Calculated properties

| compound | system | method | remark | result |
|---|---|---|---|---|
| amorphous indium zinc oxide with an atomic In:Zn ratio of 1:5 | O atom (bonded to 1 In and 3 Zn; 3.57 Å from the defect) at an O vacancy (charge 0; the missing O was bonded to 4 Zn; nearest metals Zn at 1.4 Å, Zn at 1.7 Å, Zn at 2.1 Å, Zn at 2.5 Å and Zn at 3.6 Å) | r²SCAN | such values missed their lab check; a learned potential made the glass | C_Q(¹⁷O) 2.72 MHz; asymmetry parameter η of the electric field gradient tensor 0.67 |
| amorphous 1:1:4 indium-gallium-zinc oxide | O atom (neighbours Zn at 1.89 Å (which has 3 O), Zn at 2.05 Å (5 O), Zn at 2.06 Å (4 O), Zn at 2.15 Å (4 O); 2.86 Å from the defect) at an O vacancy (charge 0; the missing O was bonded to 4 Zn; nearest metals Zn at 1.7 Å, Zn at 1.8 Å, Zn at 2.0 Å, Zn at 2.1 Å and Zn at 2.8 Å) | HSE06 on r2SCAN geometries | such values missed their lab check; a learned potential made the glass | C_Q(¹⁷O) -3.31 MHz; asymmetry parameter η of the electric field gradient tensor 0.85 |
| amorphous InGaZnO4 of low density (4.75 g/cm³) | O atom (bonded to 3 In; 2.94 Å from the defect) at an O vacancy holding two H (charge 0; as two H on metals; the missing O was bonded to 2 In, 1 Ga and 1 Zn; nearest metals In at 2.0 Å, Ga at 2.3 Å, In at 2.5 Å, Zn at 2.5 Å and Zn at 3.4 Å) | r²SCAN | such values missed their lab check; a learned potential made the glass | C_Q(¹⁷O) 5.52 MHz; asymmetry parameter η of the electric field gradient tensor 0.73 |
| amorphous indium gallium oxide with an atomic In:Ga ratio of 1:1 | O atom (neighbours In at 2.10 Å (which has 5 O), In at 2.22 Å (6 O), In at 2.30 Å (5 O), In at 2.35 Å (6 O); 2.99 Å from the defect) at an O vacancy holding one H (charge +1; as H on metal; the missing O was bonded to 2 In and 1 Ga; nearest metals In at 1.8 Å, In at 2.0 Å, Ga at 2.8 Å, In at 3.6 Å and Ga at 3.7 Å) | r²SCAN | such values missed their lab check; a learned potential made the glass; includes a lasting rearrangement of the glass | C_Q(¹⁷O) 1.75 MHz; asymmetry parameter η of the electric field gradient tensor 0.70 |
| amorphous 2:3:1 indium-gallium-zinc oxide | O atom (bonded to 2 Ga and 1 Zn; 3.09 Å from the defect) at an O vacancy (charge 0; the missing O was bonded to 1 In and 2 Ga; nearest metals Ga at 1.4 Å, Ga at 1.7 Å, In at 2.3 Å, Ga at 3.5 Å and Zn at 3.6 Å) | LAK on r2SCAN geometries | such values missed their lab check; a learned potential made the glass | C_Q(¹⁷O) 6.12 MHz |
| amorphous In-Ga-Zn oxide (In:Ga:Zn = 1:3:2) | O atom (of a hydroxyl; neighbours Zn at 1.98 Å (which has 5 O), In at 2.15 Å (6 O); H at 0.982 Å; 0.98 Å from the defect) at interstitial H (charge -1; as a hydroxyl; nearest metals Zn at 2.4 Å, In at 2.7 Å, In at 2.8 Å, Ga at 2.8 Å and Ga at 3.0 Å) | HSE06 on r2SCAN geometries | such values missed their lab check; a learned potential made the glass; it may ionize in a larger cell; metals trap two of the electrons, and in HSE06 such forms are almost never as stable as charge +1 | C_Q(¹⁷O) 5.73 MHz; asymmetry parameter η of the electric field gradient tensor 0.71 |
| amorphous 1:2:1 indium-gallium-zinc oxide | O atom (bonded to 1 In and 2 Ga; 3.52 Å from the defect) at an O vacancy (charge 0; the missing O was bonded to 1 In, 1 Ga and 1 Zn; nearest metals Ga at 1.6 Å, Zn at 1.8 Å, In at 2.0 Å, Zn at 3.4 Å and Ga at 3.5 Å) | r²SCAN | such values missed their lab check; a learned potential made the glass | C_Q(¹⁷O) 5.22 MHz; asymmetry parameter η of the electric field gradient tensor 0.75 |
| amorphous In-Ga-Zn oxide (In:Ga:Zn = 1:1:2) | O atom (bonded to 1 Ga and 3 Zn; 2.79 Å from the defect) at an O vacancy holding two H (charge +2; as one H on metal and a hydroxyl; the missing O was bonded to 1 In, 1 Ga and 2 Zn; nearest metals In at 2.0 Å, Zn at 2.2 Å, Zn at 2.4 Å, Ga at 2.6 Å and Zn at 3.5 Å) | r²SCAN | such values missed their lab check; a learned potential made the glass; includes a lasting rearrangement of the glass; the sign means little, as η is near 1 | C_Q(¹⁷O) -3.26 MHz; asymmetry parameter η of the electric field gradient tensor 0.91 |
| amorphous 4:2:3 indium-gallium-zinc oxide | O atom (bonded to 1 In and 3 Zn; 3.41 Å from the defect) at interstitial H (charge +1; as a hydroxyl; nearest metals Zn at 2.3 Å, Zn at 2.6 Å, Zn at 2.7 Å, In at 2.8 Å and In at 2.8 Å) | r²SCAN | such values missed their lab check; a learned potential made the glass | C_Q(¹⁷O) 2.96 MHz; asymmetry parameter η of the electric field gradient tensor 0.87 |
| amorphous 2:2:1 indium-gallium-zinc oxide | O atom (bonded to 2 In, 1 Ga and 1 Zn; 3.88 Å from the defect) at interstitial H (charge +1; as a hydroxyl; nearest metals Ga at 2.3 Å, Ga at 2.5 Å, Ga at 2.6 Å, In at 2.7 Å and In at 3.5 Å) | HSE06 on r2SCAN geometries | such values missed their lab check; a learned potential made the glass; includes a lasting rearrangement of the glass | C_Q(¹⁷O) -2.92 MHz |
| amorphous 3:1:2 indium-gallium-zinc oxide | O atom (neighbours Zn at 2.04 Å (which has 4 O), In at 2.07 Å (6 O), In at 2.24 Å (5 O), In at 2.29 Å (5 O); 2.71 Å from the defect) at an O vacancy (charge 0; the missing O was bonded to 3 In; nearest metals In at 1.3 Å, In at 1.9 Å, In at 2.6 Å, In at 3.6 Å and Zn at 3.8 Å) | LAK on r2SCAN geometries | such values missed their lab check; a learned potential made the glass | C_Q(¹⁷O) -2.44 MHz; asymmetry parameter η of the electric field gradient tensor 0.60 |
| amorphous In-Ga-Zn oxide (In:Ga:Zn = 5:1:6) | O atom (bonded to 1 In and 3 Zn; 3.69 Å from the defect) at an O vacancy holding one H (charge -1; as H on metal; the missing O was bonded to 2 In and 2 Zn; nearest metals In at 1.6 Å, In at 1.9 Å, In at 2.5 Å, Zn at 2.5 Å and Zn at 2.8 Å) | r²SCAN | such values missed their lab check; a learned potential made the glass; it may ionize in a larger cell; metals trap two of the electrons, and in HSE06 such forms are almost never as stable as charge +1; includes a lasting rearrangement of the glass; the sign means little, as η is near 1 | C_Q(¹⁷O) -1.92 MHz; asymmetry parameter η of the electric field gradient tensor 0.99 |
| amorphous 5:1:3 indium-gallium-zinc oxide | O atom (bonded to 4 In at 2.12 to 2.29 Å), defect-free, quenched sample 4 | HSE06 on r2SCAN geometries | such values missed their lab check; a learned potential made the glass | C_Q(¹⁷O) 4.31 MHz |
| amorphous 1:3:6 indium-gallium-zinc oxide | O atom (bonded to 4 Zn; 3.07 Å from the defect) at an O vacancy holding one H (charge -1; as H on metal; the missing O was bonded to 1 Ga and 3 Zn; nearest metals Zn at 1.4 Å, Zn at 1.4 Å, Zn at 1.6 Å, Zn at 3.4 Å and Zn at 3.4 Å) | LAK on r2SCAN geometries | such values missed their lab check; a learned potential made the glass; metals trap two of the electrons, and in HSE06 such forms are almost never as stable as charge +1; the sign means little, as η is near 1 | C_Q(¹⁷O) 2.03 MHz |
| amorphous 2:1:1 indium-gallium-zinc oxide | O atom (bonded to 1 In, 1 Ga and 1 Zn; 2.62 Å from the defect) at an O vacancy holding two H (charge 0; as two H on metals; the missing O was bonded to 2 Ga and 1 Zn; nearest metals Ga at 1.9 Å, Zn at 1.9 Å, Ga at 2.2 Å, Ga at 2.8 Å and In at 3.6 Å) | r²SCAN | such values missed their lab check; a learned potential made the glass; includes a lasting rearrangement of the glass | C_Q(¹⁷O) 5.11 MHz; asymmetry parameter η of the electric field gradient tensor 0.67 |
| amorphous In-Ga oxide (In:Ga = 1:2) | O atom (bonded to 2 In and 2 Ga; 2.73 Å from the defect) at an O vacancy holding two H (charge 0; as two H on metals; the missing O was bonded to 4 Ga; nearest metals Ga at 1.6 Å, Ga at 2.1 Å, Ga at 2.3 Å, Ga at 2.3 Å and Ga at 3.2 Å) | HSE06 on r2SCAN geometries | such values missed their lab check; a learned potential made the glass | C_Q(¹⁷O) -1.73 MHz |
| amorphous indium zinc oxide with an atomic In:Zn ratio of 5:1 | O atom (bonded to 2 In and 2 Zn; 3.62 Å from the defect) at interstitial H (charge +1; as a hydroxyl; nearest metals In at 2.4 Å, Zn at 2.5 Å, In at 2.6 Å, Zn at 2.9 Å and In at 3.2 Å) | r²SCAN | such values missed their lab check; a learned potential made the glass | C_Q(¹⁷O) 1.22 MHz; asymmetry parameter η of the electric field gradient tensor 0.57 |
| amorphous 10:1:1 indium-gallium-zinc oxide | O atom (bonded to 2 In and 1 Ga; 2.87 Å from the defect) at interstitial H (charge -1; as H on metal; nearest metals In at 1.8 Å, In at 2.0 Å, Ga at 3.2 Å, In at 3.3 Å and Zn at 3.5 Å) | HSE06 on r2SCAN geometries | such values missed their lab check; a learned potential made the glass; usually not the lowest form at this charge | C_Q(¹⁷O) 4.11 MHz |
| amorphous indium zinc oxide with an atomic In:Zn ratio of 1:3 | O atom (bonded to 2 In and 2 Zn; to 1 In and 3 Zn without the defect; 2.62 Å from the defect) at an O vacancy (charge +2; the missing O was bonded to 2 In and 2 Zn; nearest metals In at 2.2 Å, Zn at 2.5 Å, Zn at 2.5 Å, In at 2.7 Å and In at 3.2 Å) | HSE06 on r2SCAN geometries | such values missed their lab check; a learned potential made the glass | C_Q(¹⁷O) 3.66 MHz |
| amorphous In-Ga oxide (In:Ga = 2:1) | O atom (bonded to 3 In and 1 Ga; to 2 In and 1 Ga without the defect; 2.71 Å from the defect) at an O vacancy holding one H (charge -1; as H on metal; the missing O was bonded to 3 In and 1 Ga; nearest metals In at 1.7 Å, Ga at 2.2 Å, In at 2.2 Å, Ga at 2.5 Å and Ga at 3.5 Å) | LAK on r2SCAN geometries | such values missed their lab check; a learned potential made the glass; metals trap two of the electrons, and in HSE06 such forms are almost never as stable as charge +1; the sign means little, as η is near 1 | C_Q(¹⁷O) -1.90 MHz |
| amorphous 3:2:1 indium-gallium-zinc oxide | O atom (bonded to 4 In; 2.64 Å from the defect) at an O vacancy holding two H (charge 0; as two H on metals; the missing O was bonded to 2 In and 1 Zn; nearest metals In at 2.0 Å, Zn at 2.3 Å, In at 2.4 Å, Ga at 2.8 Å and Ga at 3.4 Å) | HSE06 on r2SCAN geometries | such values missed their lab check; a learned potential made the glass | C_Q(¹⁷O) 3.04 MHz |
| amorphous indium zinc oxide with an atomic In:Zn ratio of 2:1 | O atom (bonded to 3 In and 1 Zn; 2.90 Å from the defect) at interstitial H (charge -1; as H on metal; nearest metals Zn at 1.7 Å, In at 2.0 Å, Zn at 2.7 Å, In at 2.8 Å and In at 3.2 Å) | r²SCAN | such values missed their lab check; a learned potential made the glass; usually not the lowest form at this charge; the sign means little, as η is near 1 | C_Q(¹⁷O) -1.88 MHz; asymmetry parameter η of the electric field gradient tensor 0.94 |
| amorphous indium gallium oxide with an atomic In:Ga ratio of 3:1 | O atom (bonded to 3 In and 1 Ga; 2.80 Å from the defect) at interstitial H (charge -1; as H on metal; nearest metals Ga at 1.5 Å, In at 2.3 Å, In at 2.5 Å, In at 3.3 Å and Ga at 3.4 Å) | r²SCAN | such values missed their lab check; a learned potential made the glass; usually not the lowest form at this charge; includes a lasting rearrangement of the glass; the sign means little, as η is near 1 | C_Q(¹⁷O) 2.59 MHz; asymmetry parameter η of the electric field gradient tensor 0.93 |
| am-In2O3 | O atom (bonded to 4 In; 3.43 Å from the defect) at interstitial H (charge +1; as a hydroxyl; nearest metals In at 2.6 Å, In at 2.7 Å, In at 2.8 Å, In at 2.9 Å and In at 3.1 Å) | LAK on r2SCAN geometries | such values missed their lab check; a learned potential made the glass | C_Q(¹⁷O) 1.90 MHz |